| formula | space group | system | functional | remark | result |
|---|---|---|---|---|---|
| ZnAlPS | - | (11-20) film, about 13 Å thick (on the ordered crystal's own axes), with As for the outermost P | optB86b-vdW | - | electron affinity 4.1 eV |
| FeAl2 | Fd-3m | neutral aluminum-on-iron antisite, simulation box of 24 atoms | DFT-HSE06 | - | density of states within about 0.4 eV of the Fermi level 0.362 states/eV per atom |
| LuOF | R-3m | - | DFT-HSE06 | - | mean electron effective mass 0.41 electron masses |
| Ti2MoMn3 | P4/mmm | - | DFT-r2SCAN | - | density of states within about 0.2 eV of the Fermi level 0.461 states/eV per atom; spin polarisation near the Fermi level -36.18 %; shear modulus (Hill average) 101.5 GPa; Young's modulus (Hill average) 258.8 GPa; elastic constant C11 396.2 GPa; elastic constant C12 110.6 GPa |
| SrZnO2 | R-3m | (11-20) surface, 7.6 Å film | DFT-PBEsol | - | electron affinity 2.4 eV |
| Sc3Ag2Ga4(001) surface | C2/m | film 7.3 angstroms in thickness | DFT-HSE06 | - | calculated band gap 0.0 eV |
| SrRh2SiGe | I4mm | - | DFT-HSE06 | - | density of states within about 0.4 eV of the Fermi level 0.244 states/eV per atom |
| Hf2CN(110) surface | P4/nmm | film 4.6 angstroms in thickness | DFT-HSE06 | - | work function 2.4 eV |
| YNbIr2Sb2 | Pmn21 | (110) surface, 8.0 Å film | DFT (LDA) | - | ionization potential 3.7 eV |
| Co2PtTe6 | P-31m | (11-20) surface, 13.4 Å film | HSE03 | - | calculated band gap 0.0 eV |
| AlTaC2 | P3m1 | Ge substituting for Al, 1 in 9 | WC | doubtful: it includes the strain energy of another functional's geometry | substitution energy 1.8 eV |
| AgPd7 | C2/m | - | DFT-r2SCAN | - | density of states within about 0.4 eV of the Fermi level 1.468 states/eV per atom; energy of mixing from Ag and Pd in the P63/mmc structure -20.40 meV/atom |
| L12 YbTl3(111) surface | - | film 5.4 angstroms in thickness | HSEsol | - | work function 3.6 eV |
| CsK2InCl6 | R3 | substitutional sodium on the potassium site (site 2 of 2), sublattice concentration 1/6 | r2SCAN+D3(BJ) | - | calculated widest gap near the Fermi level 4.074 eV; calculated gap between filled and empty levels 4.074 eV |
| MgScZnIn | F-43m | (110) surface, 16.8 Å film | HISS | doubtful: it includes the strain energy of another functional's geometry | surface energy 0.9 J/m² |
| NaMgLaWO6 | C2/m | Sr substituting for Na, 1 in 4 | DFT-PBEsol | doubtful: the moment doesn't fit the electron count, so bands are partly filled on this k-mesh | net spin moment of the cell 0.642 μB; largest spin moment on one atom 0.080 μB |
| Cu2ZnAl2 | P2/c | substitutional gallium on the zinc site, sublattice concentration 1/6 | DFT-PBEsol | - | substitution energy -0.1 eV |
| Rb8SiGeO8 | P1 | - | DFT-PBEsol | - | mean electron effective mass 0.40 electron masses |
| TaCo6Al5 | Cmmm | (010) surface, 12.2 Å film | DFT-PBEsol | - | work function 5.0 eV |
| Hf4Zr2CN5 | C2/m | P substituting for N (site 2 of 3), 1 in 15 | TM | doubtful: it includes the strain energy of another functional's geometry | substitution energy 3.3 eV |
| Nb4W3 | P1 | neutral W vacancy (next to 9 Nb and 5 W), 35-atom cell, W-rich | DFT-PBEsol | doubtful: it relaxed to a cell whose proportions differ from the given one's by over 8% | formation energy 3.6 eV |
| AcLaTl2TeSe3 | Pm | - | DFT-r2SCAN | doubtful | mean electron effective mass 0.97 electron masses |
| CaEuFe4Si4 | Cmmm | - | AM05+U | - | net magnetic moment 0.9 μB per atom |
| double perovskite Ba2LuIrO6 | - | neutral lutetium-on-barium antisite, 30-atom host supercell, chemical potentials taken from the elemental phases | r2SCAN+rVV10 | doubtful: it includes the strain energy of another functional's geometry | formation energy 0.0 eV |